First-principles data

| crystal | space group | case | method | remark | result |
|---|---|---|---|---|---|
| D022 vanadium trialuminide | - | - | LDA | - | density of states within about 0.2 eV of the Fermi level 0.248 states/eV per atom; mean Fermi velocity 2.015 10⁵ m/s |
| ordered Zn₀.₄Cd₀.₆S₀.₂Se₀.₈ | #44 | +1.5% biaxial strain in the (001) plane, other dimensions held | GGA-PBEsol | - | lowest optical phonon at the zone centre (negative if imaginary) 39.37 cm⁻¹ |
| Nb1 Rh2 Zn1 | #139 | - | HSE | - | density of states within about 0.2 eV of the Fermi level 0.275 states/eV per atom; mean Fermi velocity 7.102 10⁵ m/s; shear modulus (Hill average) 90.34 GPa; Young's modulus (Hill average) 239.7 GPa; elastic constant C11 296.7 GPa; elastic constant C12 182.4 GPa |
| ordered Cd₀.₂₅Zn₀.₇₅Se₀.₅Te₀.₅ | #6 | -3.6% biaxial strain in the (010) plane, other dimensions held | r²SCAN | doubtful: two programs disagree under PBEsol | energy relative to the unstrained cell 29.59 meV/atom |